compound	symmetry	theory	remark	result
Pb6ZnS2Se5	R3m	LDA	-	directionally averaged hole effective mass (harmonic mean) 0.568 m_e
Ac4N2S3	C2/m	r²SCAN	-	directionally averaged hole effective mass (harmonic mean) 1.285 m_e; arithmetic mean of the Voigt and Reuss shear moduli 28.38 GPa; Young's modulus (Voigt–Reuss–Hill average) 72.74 GPa; Poisson's ratio (Hill) 0.282; aggregate compressional wave velocity V_P 3.721 km s⁻¹
RbAsTe2	R3m	TPSS	-	directionally averaged hole effective mass (harmonic mean) 0.788 m_e
Ba2PbS3	P-3m1	GGA-PBEsol	doubtful: two programs disagree under PBEsol	directionally averaged hole effective mass (harmonic mean) 0.462 m_e
Ba2C3	Pnnm	GLLB-SC	-	directionally averaged hole effective mass (harmonic mean) 1.089 m_e
CaIn2PbI6	R3	r²SCAN	-	directionally averaged hole effective mass (harmonic mean) 2.270 m_e; max. Γ phonon freq. (computed cell) 157.5 cm-1
HgZn3S3Se	R3m	r²SCAN	-	directionally averaged hole effective mass (harmonic mean) 0.344 m_e
PbMn2I6	C2/m	r²SCAN+rVV10	doubtful	directionally averaged hole effective mass (harmonic mean) 1.080 m_e